First-principles data

- Mn7 O12 (Im-3, cubic): r2SCAN+U site moments (O) -0.03 μB
- Ce1 H2 I4 La1 (P-6m2, hexagonal): r2SCAN+rVV10 site moments (Ce) 0.95 μB
- F6 Mn1 Ni1 (R-3, rhombohedral): r2SCAN+U site moments (Ni) 1.74 μB, site moments (Mn) 2.56 μB, site moments (F) 0.04 μB
- F6 Pu1 Rb1 (R-3, rhombohedral): r2SCAN+U site moments (Pu) 2.68 μB
- Rb2BaNpSe4 (P2/m): r2SCAN+rVV10 site moments (Np) 3.08 μB
- Mn2 Np1 O8 U1 (Cmmm, orthorhombic): r2SCAN+U site moments (Mn) 4.08 μB, site moments (U) 0.19 μB, site moments (Np) 1.21 μB
- La3GaC (C2/m): r2SCAN site moments (C) -0.04 μB
- Fe1 In2 Pt9 (P4/mmm, tetragonal): r2SCAN site moments (Fe) 3.62 μB
- Cr1 Li1 Mn3 O8 (R3m, rhombohedral): r2SCAN+U site moments (Mn) 2.71 μB, site moments (Cr) 2.41 μB
- Al5 Ce1 Cu2 (Immm, orthorhombic): r2SCAN site moments (Ce) 0.96 μB
- Cs2 F12 Mo1 V3 (R-3m, rhombohedral): r2SCAN+U site moments (V) 2.02 μB, site moments (Mo) 1.76 μB
- Cr1 Fe1 Mn2 N1 (P4/mmm, tetragonal): r2SCAN site moments (Cr) -2.35 μB, site moments (Mn) 2.99 μB, site moments (Fe) 2.90 μB
- Li2 S6 Ti2 U1 (C2/m, monoclinic): r2SCAN site moments (U) 1.89 μB, site moments (Ti) 0.79 μB
- Co1 Gd7 I12 (P1, triclinic): r2SCAN+rVV10 site moments (Co) -0.96 μB
- C12H38CuO14S8 (P-1): r2SCAN+rVV10 site moments (Cu) 0.69 μB
- Al4 Co1 Mn3 (P4/mmm, tetragonal): r2SCAN site moments (Co) -0.60 μB
- B3 H12 Th1 (Fm-3c, cubic): r2SCAN site moments (Th) 0.24 μB
- Mn1 O12 P4 (P2_1/c, monoclinic): r2SCAN+U site moments (Mn) 2.54 μB
- I1 O1 Pa1 (C2/m, monoclinic): r2SCAN+rVV10 site moments (Pa) 0.68 μB, site moments (O) -0.03 μB
- NiPt3 (P4/mmm): r2SCAN site moments (Ni) 1.10 μB
- Rb2PuSi3O9 (P63/m): r2SCAN site moments (Pu) 3.56 μB
- Nb1 Ni1 V1 (Imma, orthorhombic): r2SCAN site moments (Nb) 0.07 μB, site moments (V) 0.32 μB, site moments (Ni) 0.36 μB
- Cl6 Mo1 Na2 (R-3, rhombohedral): r2SCAN+U+rVV10 site moments (Mo) 1.46 μB
- Cl6 Fr2 Mo1 (Fm-3m, cubic): r2SCAN+U+rVV10 site moments (Mo) 1.45 μB
- F6 Fr2 K1 Yb1 (Fm-3m, cubic): r2SCAN site moments (Yb) 0.96 μB
- Na3CeY2S6 (C2/m): r2SCAN site moments (Ce) 0.99 μB
- gadolinium diiodide (GdI2) (R3m, rhombohedral): r2SCAN+rVV10 site moments (Gd) 7.41 μB
- Ag1 O8 Ru2 Sr1 (C2/m, monoclinic): r2SCAN site moments (Ag) -0.03 μB, site moments (Ru) 0.60 μB
- Al1 Ba1 Mg2 Pt1 (P4/mmm, tetragonal): r2SCAN site moments (Ba) 0.18 μB, site moments (Pt) 0.11 μB
- Mg1 Se4 V2 (C2/m, monoclinic): r2SCAN site moments (V) 1.87 μB
- Fe2 Ni1 Pt1 (Pmmm, orthorhombic): r2SCAN site moments (Fe) 3.11 μB, site moments (Ni) 0.83 μB, site moments (Pt) 0.36 μB
- Cl4 Eu1 Sr1 (P4/mmm, tetragonal): r2SCAN+rVV10 site moments (Eu) 6.90 μB